{"formula": "second intermediate in the aqueous cleavage of the B-N bond of B(OH)2-NHB(NH2)2 (a cluster model of boron nitride) by HF with H3O⁺", "case": "3 further explicit waters, etchant at 1 mol/L, its parts already together, associative path; at this point: adduct", "xc": "ωB97M-V/SMD//B3LYP-D4", "Wiberg bond index (WBI) for the B-N bond to the departing group": 0.56, "IAO charge on the central B atom [e]": 0.95, "IAO partial charge of the leaving nitrogen atom [e]": -0.75, "bond order (Wiberg) of the new B–F linkage": 0.71}
{"formula": "first intermediate in B–N bond rupture by aqueous OH⁻ attack on a B(OH)₂–NHSiH₃ cluster representing SiBN", "case": "3 further explicit waters, etchant at 1 mol/L, associative path; at this point: adduct", "xc": "ωB97M-V/SMD//B3LYP-D4", "Wiberg bond index (WBI) for the B-N bond to the departing group": 0.78, "IAO charge on the central B atom [e]": 0.83, "IAO partial charge of the leaving nitrogen atom [e]": -1.04}
{"formula": "the first intermediate in the aqueous cleavage of the B-N bond of B(OH)2-NHBH2 (a cluster model of boron nitride) by acid hydrolysis with H3O⁺", "case": "3 further explicit waters, etchant at 1 mol/L, associative path; at this point: adduct", "xc": "ωB97M-V/SMD//B3LYP-D4", "Wiberg bond index (WBI) for the B-N bond to the departing group": 0.83, "IAO charge on the central B atom [e]": 0.88, "IAO partial charge of the leaving nitrogen atom [e]": -0.81}
{"formula": "first intermediate in the aqueous cleavage of the B-N bond of B(OH)2-NHSiH3 (a cluster model of SiBN) by water (helped by H3PO4)", "case": "3 further explicit waters, etchant at 1 mol/L, associative path; at this point: adduct", "xc": "ωB97M-V/SMD//B3LYP-D4", "Wiberg bond index (WBI) for the B-N bond to the departing group": 0.62, "IAO charge on the central B atom [e]": 0.87, "IAO partial charge of the leaving nitrogen atom [e]": -0.85}
{"formula": "second intermediate in the aqueous cleavage of the B-N bond of B(OH)2-NHBH2 (a cluster model of boron nitride) by water (helped by H3PO4)", "case": "3 further explicit waters, etchant at 1 mol/L, associative path; at this point: adduct", "xc": "ωB97M-V/SMD//B3LYP-D4", "Wiberg bond index (WBI) for the B-N bond to the departing group": 0.47, "IAO charge on the central B atom [e]": 0.90, "IAO partial charge of the leaving nitrogen atom [e]": -0.76}
{"formula": "first transition state in the aqueous cleavage of the B-N bond of B(OH)2-NHBH2 (a cluster model of boron nitride) by water (helped by H3PO4)", "case": "3 further explicit waters, etchant at 1 mol/L, associative path; at this point: B-O forms", "xc": "ωB97M-V/SMD//B3LYP-D4", "Wiberg bond index (WBI) for the B-N bond to the departing group": 0.88, "IAO charge on the central B atom [e]": 0.89, "IAO partial charge of the leaving nitrogen atom [e]": -0.81, "WBI(B–O, forming)": 0.29}